Simulation summary

PtCu₂ in Immm, Ni_Pt, 11.1% Ni substitution by PBEsol → N(E) within ~0.4 eV of EF 0.533 states/eV per atom
TaNbC in P3m1 by PBEsol → N(E) within ~0.4 eV of EF 0.370 states/eV per atom
Pb2Si4C5Ge in Cm by LAK (remark: doubtful: the cells may differ in a second way, such as a distortion that only some of them made, so their differences needn't come from the stated change) → N(E) within ~0.4 eV of EF 0.174 states/eV per atom
ordered Mg₀.₅Cd₀.₅Ag in Fm-3m, neutral v_Mg, supercell size: 32 atoms by PBEsol → N(E) within ~0.4 eV of EF 0.289 states/eV per atom
Sc₇Cl₁₀ in C2/m by AM05 → N(E) within ~0.4 eV of EF 0.563 states/eV per atom
Hf₂ZrC₂N in C2/m by r2SCAN → N(E) within ~0.4 eV of EF 0.191 states/eV per atom, ΔE_mix vs. C2/m Hf₂ZrN₃ and C2/m Hf₂ZrC₃ -67.81 meV/atom
PtPd5GeSi2 in P1, neutral Si vacancy (next to 8 Pd and 1 Pt), 27-atom cell by PBEsol → N(E) within ~0.4 eV of EF 0.355 states/eV per atom
PdNiSi₂ in Pmn2₁, Zn_Si (site 2 of 2), substituted fraction x = 1/16 by PBE → N(E) within ~0.4 eV of EF 0.284 states/eV per atom
HfTi₂N₃ in I4/mmm by r2SCAN → N(E) within ~0.4 eV of EF 0.378 states/eV per atom
HfTiS₂Se₂ in P2/m by LDA (remark: doubtful) → N(E) within ~0.4 eV of EF 0.208 states/eV per atom
CuTi₂S₄ in I4₁/amd, Al_Cu, substituted fraction x = 1/4 by GFN1-xTB (tight binding) → N(E) within ~0.4 eV of EF 1.186 states/eV per atom
PdNiGeSi in Pmm2, Cu_Ni, 12.5% Cu substitution by PBEsol → N(E) within ~0.4 eV of EF 0.316 states/eV per atom